{"formula": "O on Se's site beside O on Se's site across the layer in free-standing monolayer 2H-MoSe2", "xc": "r2SCAN+rVV10", "lowest-energy charge state for a mid-gap Fermi level [e]": 0.00}
{"formula": "Rh on Pt's site beside a vacancy of Se in free-standing monolayer 1T-PtSe2", "xc": "HSE", "lowest-energy charge state for a mid-gap Fermi level [e]": 0.00, "highest accessible stable charge state q [e]": 1, "lowest thermodynamically stable charge state [e]": -1}
{"formula": "gold adatom defect on an unsupported 2H-WS2 monolayer with 2% in-plane biaxial tensile strain", "xc": "r2SCAN+rVV10", "lowest-energy charge state for a mid-gap Fermi level [e]": 0.00}
{"formula": "OH_Te defect in free-standing single-layer 2H-WTe2", "xc": "HSE", "remark": "a charge is only barely stable", "lowest-energy charge state for a mid-gap Fermi level [e]": 0.00, "highest accessible stable charge state q [e]": 1, "lowest thermodynamically stable charge state [e]": -1}
{"formula": "chlorine adatom defect on an unsupported 2H-MoS2 monolayer with 4% in-plane biaxial tensile strain", "xc": "rev-vdW-DF2", "lowest-energy charge state for a mid-gap Fermi level [e]": 0.00}
{"formula": "Mo on W's site in free-standing monolayer WSe2 (2H) under 2% biaxial tension", "xc": "rev-vdW-DF2", "lowest-energy charge state for a mid-gap Fermi level [e]": 0.00}
{"formula": "Co on Hf's site in free-standing monolayer 1T-HfSe2", "xc": "rev-vdW-DF2", "lowest-energy charge state for a mid-gap Fermi level [e]": -1}
{"formula": "K adatom defect in free-standing monolayer GaSe", "xc": "r2SCAN+rVV10", "lowest-energy charge state for a mid-gap Fermi level [e]": 1}
{"formula": "In adsorbed on free-standing monolayer 1T-PtS2", "xc": "rev-vdW-DF2", "lowest-energy charge state for a mid-gap Fermi level [e]": 1}
{"formula": "Pb2ZrTiO6", "sg": "R3m", "case": "Ag_Ti, with the pure elements as reservoirs", "xc": "r2SCAN with HSE06 band edges", "remark": "not checked against measurements", "defect charge state q (E_F at midgap) [e]": -3}
{"formula": "Se-site Al in free-standing InSe single layer", "xc": "HSE", "lowest-energy charge state for a mid-gap Fermi level [e]": 0.00, "highest accessible stable charge state q [e]": 1, "lowest thermodynamically stable charge state [e]": -1}
{"formula": "substitutional In on the P site in freestanding single-layer black phosphorus", "xc": "rev-vdW-DF2", "lowest-energy charge state for a mid-gap Fermi level [e]": 0.00}